Computed values

We ran PBEsol on HSE06 geometries on the V(O)–V(O) pair in ZrSiO4 [I4_1/amd] (charge +1, spin 1/2, about C2v symmetry, nucleus: O with 1 Si at 1.63 Å and 2 Zr at 2.05 to 2.29 Å, 5.52 Å from the atom with the most spin, mean of 2 alike) and found that its ¹⁷O A_iso is -6.72 MHz, its ¹⁷O anisotropic HFCC A_aniso (A∥ = A_iso + 2A_aniso) is -0.57 MHz, its nuclear quadrupole coupling constant of ¹⁷O is -2.75 MHz and its Voronoi atomic spin population ρ is 0.004 electrons. We ran RPBE//r2SCAN+rVV10 on the reaction O-H* + NiCp2 → O-Ni(C5H5)* + CpH (first ligand exchange) on hydroxylated m-HfO2(-111) (2.3 terminal OH nm⁻², 2.3 bridging OH nm⁻²) (1.31 nm² simulation cell) (remark: r2SCAN+rVV10 missed its lab check on barriers; a higher saddle may lie on the way; a spin crossing wasn't calculated; the saddle may be that of another motion) and found that its activation barrier, largest rise from a minimum to a saddle is 1.40 eV, its transition state energy with respect to the isolated reactants is 1.74 eV, its reverse activation energy, taken as the largest rise from a minimum to a saddle point is 0.79 eV and its overall activation energy, largest rise from any state to a later one, with desorption included is 1.74 eV. When the reaction Ru(dmpd)2* → Ru(dmpd)* + dmpd* on Ru(0001) precovered with 5.0 H per nm² (1.59 nm² cell, dmpd: 2,4-dimethylpentadienyl) is calculated with RPBE//rev-vdW-DF2 (remark: the barrier may be far too high, as the path may not begin at the reactant's lowest pose; the search may have missed a lower arrangement of the layer; DFT didn't follow the whole path; the saddle is mainly another motion than the bond's breaking; the reactant is unbound in this method, so this means little), the Ea from the adsorbed reactant is 1.11 eV. We ran PBE0-D3(BJ)/SMD//B3LYP-D4 on the aqueous cleavage of the Sn-O bond of Sn(OH)3-OGa(OH)2(H2O) (a cluster model of an oxide of In, Ga, Zn or Sn, such as IGZO or ITO) by HF2⁻ (3 further explicit waters, etchant at 1 mol/L, a path on which the metal first binds the new group) (remark: this method missed its lab check; includes the metal's uptake of water; the metal may hold too few waters; forms with a further bridge, which can be much lower, were left out) and found that its ΔG‡(TS1) vs. separated reactants (Sn–F formation + H transfer, 25 °C) is -22.2 kJ mol⁻¹ and its Gibbs energy of the Sn–O cleavage transition state (TS2) at 25 °C measured from the reactants at infinite separation is -44.2 kJ mol⁻¹. When an extra Be atom in amorphous Ru50Ti50 (relaxed from the largest voids, mean over sites) is calculated with PBEsol on r2SCAN geometries (remark: the same calculation in r2SCAN missed its lab check; a learned potential made the glass; the glass settled further at some sites; single hops understate the barrier to diffusion), the single-hop diffusion barrier, easiest hop is 0.85 eV. We ran DD-r2SCAN on the V(O)–Li(Ga) pair in β-Ga2O3 [C2/m] (CN(Ga site) = 4 O at 1.84 Å on average, CN(O site) = 3 Ga at 1.91 Å on average, total moment 1 μ_B in the +1 charge state and 0 μ_B in the 0 charge state) (remark: such barriers missed their lab check, and real ones can be far lower) and found that its classical barrier to electron trapping by the defect in charge state +1, from configuration-coordinate curves is 0.87 eV and its activation barrier for capture of an electron at charge +1, Marcus model is 1.03 eV. We ran r2SCAN+rVV10 on the reaction Ta-N-H* + TiCl4 → Ta-N-TiCl3* + HCl (next cycle's ligand exchange; following N-H* + TaCl5 → N-TaCl4* + HCl and then N-TaCl4* + NH3 → N-TaCl3(NH2)* + HCl and then N-TaCl3(NH2)* + NH3 → N-TaCl2(NH2)2* + HCl and then N-TaCl2(NH2)2* + NH3 → N-TaCl(NH2)3* + HCl and then N-TaCl(NH2)3* + NH3 → N-Ta(NH2)4* + HCl; the grafted Ta is bonded to one NH of the surface) on β-Si3N4(0001) with respective NH2 and NH surface densities of 6.0 and 6.0 nm⁻² (computational cell spanning 1.50 nm^2) (remark: this method missed its lab check on barriers; a higher saddle may lie on the way; the saddle covers only a later part of the step) and found that its activation barrier from the start of the path is 1.30 eV, its ETS relative to the separated reactants is -0.87 eV and its overall activation energy (maximum energy increase from any state to any later state, including desorption) is 1.68 eV. When the aqueous half-reaction [VOF(H2O)4]⁺ + e⁻ ⇌ [VF(OH)2(H2O)3] is calculated with PBE0-D3(BJ)/SMD//B3LYP-D4 with 12 explicit outer waters (remark: the method's mean absolute error on like measurements is 0.19 V), the standard reduction potential vs. SHE is 0.27 V. When an additional Br atom in a-Ti37Al27C36 (average over simulation cells, lowest-energy site half occupied, in equilibrium with Br2 treated as an ideal gas) is calculated with RPBE on rescaled r2SCAN geometries (remark: not checked against measurements; a most stable site has a host atom moved to another place, and a lower one may have been missed; a site's energy may be too low, if the glass itself settled; the glass itself settled at a site, which makes this unsure; a learned potential made the glass), the log10 gas pressure (bar, 25 °C) is 21.6, the log10 gas pressure (bar, 100 °C) is 19.1 and the log10 gas pressure (bar, 400 °C) is 14.6. We ran HSE06 on r2SCAN geometries on a Ga atom (bonded to 4 O; 3.71 Å from the defect) at an O vacancy holding one H (charge -1; as H on metal; the missing O was bonded to 3 Ga; nearest metals Ga at 1.5 Å, Ga at 1.5 Å, Ga at 1.8 Å, Ga at 3.3 Å and Ga at 3.5 Å) in a-Ga-Zn-O (cation ratio Ga:Zn = 5:1) (remark: such values missed their lab check; a learned potential made the glass; metals trap two of the electrons) and found that its ⁷¹Ga quadrupole coupling constant (C_Q) is 17.3 MHz. We ran PBEsol (partly with r2SCAN force constants) + T-matrix and Boltzmann transport on interstitial Fe in monoclinic ZrO2 [P21/c] (charge +3, 3 unpaired electrons, no free-carrier scattering, 1e20 defects/cm³, averaged over directions) (remark: the same calculation in r2SCAN missed its lab check on dopants that give free carriers; the defect's scattering is probably a little low; leaves out scattering by the defect's spin or reorientation; the host's anharmonic force constants fit less well than usual) and found that its drop in κ_lat at T = 300 K is 19 % and its added lattice thermal resistivity Δ(1/κL) at 300 K is 22 m K/kW. When the reaction Al(iPr-amd)I* → Al(iPr-amd)* + I* on Al/Cu-terminated η2-CuAl(001) (axes b < c < a) (iPr-amd: N,N'-diisopropylacetamidinate) is calculated with harmonic transition-state theory on rev-vdW-DF2 (remark: this method missed its lab check on barriers), the log10(k1/s⁻¹), forward step, T = 200 °C is 8.1, the log10(k1/s⁻¹), forward step, T = 300 °C is 8.9, the log10(k1/s⁻¹), forward step, T = 400 °C is 9.5 and the log10 of the reverse rate coefficient in s⁻¹ per surface site at 300 °C, for unit coverages of the reacting species is 11.1. When the solute element Mg at the (100)-oriented free surface of Cu [Fm-3m] (unreconstructed vicinal (9 -1 1) surface, steps along [011], terrace width 11.4 Å, one Mg per 7.6 Å of step length, relative to Mg substituting for a surface-layer Cu atom at the terrace center) is calculated with r2SCAN+rVV10 on rescaled PBEsol geometries (remark: not checked against measurements), the relative energy of the solute on a step-edge Cu lattice site is 0.01 eV, the substitutional site energy at a surface-layer Cu position at the step bottom is 0.34 eV, the E_site (solute adatom attached to the step, μ_Cu = E_bulk per atom) is 0.06 eV and the site energy as a terrace adatom (extra Cu atom referenced to the bulk) is 0.61 eV. We ran rev-vdW-DF2 on the elementary step CH3OH* → CH3O* + H* on Ir(111) precovered with 1.9 cyclopentadienyl groups per nm² (periodic surface cell of 1.61 square nanometres) (remark: the layer has a lower arrangement that the search missed) and found that its dTS(O-H), breaking bond is 1.41 Å, its TS imaginary mode frequency with a frozen slab (absolute value) is 1015 cm⁻¹, its Bader charge on the adsorbate in the transition state (net) is -0.24 e and its ΔE_ZPE‡ for the forward reaction is -0.17 eV. When an ordered monolayer of the thiol C2H6S (R-SH → RS* + ½ H2, R = ethyl) on bare Al(111) is calculated with optB88-vdW on rev-vdW-DF2 geometries (remark: not checked against measurements; a thicker slab binds a little more weakly; a small difference, which magnifies errors), the differential reaction energy per molecule from 3.63 to 4.15 molecules/nm² (negative = favorable) is -1.2 eV and the differential reaction energy per molecule from 4.15 to 4.84 molecules/nm² (negative = favorable) is -1.4 eV. When an isolated Al adatom at a close-packed step edge of W(110) is calculated with RPBE (remark: the same calculation in r2SCAN+rVV10 missed its lab check on barriers), the migration barrier on the upper terrace, by hopping is 0.544 eV, the step-edge diffusion barrier (hopping along the step's foot) is 0.486 eV, the interlayer hopping barrier Ea, upper step edge → lower terrace is 0.840 eV and the Schwoebel barrier for hopping over the step edge (descent saddle less terrace saddle) is 0.438 eV.